monoclinic Ca5 In1 in C2/m, #12 was studied in GGA-PBEsol, where its formation energy per atom equals -0.16 eV atom⁻¹.